DFT results

| Formula | Space group | Case | Functional | Remark | Result | lab value |
|---|---|---|---|---|---|---|
| NiPtFeMo | P4mm | - | DFT (PBE) | - | a-axis lattice constant 2.686 Å; unit-cell parameter c 7.519 Å; mass per unit volume 12.42 g/cm³; mean nearest-neighbour (NN) spacing 2.604 Å | - |
| VNa3P2O8 | C2/c | - | PBE+U | - | enthalpy of formation -2.66 eV per atom | - |
| AlTiO3 | R3c | - | DFT (PBEsol) | - | enthalpy of formation -2.95 eV per atom | - |
| rocksalt TiC | - | - | PET-OMAD-S (machine-learned potential) | - | vL (polycrystal) 9.839 km/s; polycrystalline transverse sound velocity 5.593 km/s; Debye characteristic temperature from elastic data 862.4 K | longitudinal speed of sound 10.03 km/s (298 K), transverse speed of sound 6.1 km/s (ceramic, 96% dense, pulse-echo ultrasonic), Debye temperature 923 K |
| TiZrN2 | P2/m | - | PET-OMAD-S (machine-learned potential) | - | cell volume per atom 10.6 A^3/atom | - |
| NiIrSi | F-43m | - | DFT (PBE) | - | lowest optical-branch frequency at the BZ center (negative for an imaginary mode) 182.7 cm-1 | - |
| TaScH2 | Pmmm | (001)-plane biaxial strain: +0.75% | DFT (PBEsol) | - | theoretical energy gap 0.00 eV | - |
| cubic SrHfO3 | Pm-3m | at 2 GPa | rSCAN | without LO-TO splitting | ω_max(Γ) 616 cm-1 | - |